| Formula | System | Functional | Remark | in-plane IR intensity per cell (x + y) [km/mol] |
|---|---|---|---|---|
| hydroxylated α-cristobalite SiO2(101) (single silanols, 4.9 OH/nm²) | band of the O-H stretch of OH bonded to Ir and Si (one mode per cell) at the reacting site after the step O-H* + Ir(EtCp)(cod) → O-Ir(cod)* + EtCpH (cod = 1,5-cyclooctadiene), 1.6 nm² cell | PBEsol | not checked against measurements; another conformer than in r2SCAN+rVV10; the product may have lower forms; rough, from few k-points | 660 |